Computed values

| formula | space group | system | theory | remark | result |
|---|---|---|---|---|---|
| Pt₃Cd | Pm3̄m | on the lattice of Pt3In | rSCAN | doubtful | density of states within about 0.2 eV of the Fermi level 0.928 states/eV per atom; mean Fermi velocity 4.198 10⁵ m/s |
| ordered Sr₀.₅Ca₀.₅N₂ | C2 | +2% uniaxial strain along [010] | DFT-PBEsol | - | density of states within about 0.2 eV of the Fermi level 0.434 states/eV per atom; energy relative to the unstrained cell 1.061 meV/atom; uniaxial stress, positive in tension 1.182 GPa |
| VOsPt₂ | P4/mmm | - | rev-vdW-DF2+SOC | - | density of states within about 0.2 eV of the Fermi level 0.936 states/eV per atom; largest spin moment on one atom 0.412 μB; largest orbital moment on one atom, in size 0.018 μB |
| V₄InSiC₂ | P6̄m2 | on the lattice of V4InGaC2 | r2SCAN+D3(BJ)-ATM | - | density of states within about 0.2 eV of the Fermi level 0.601 states/eV per atom |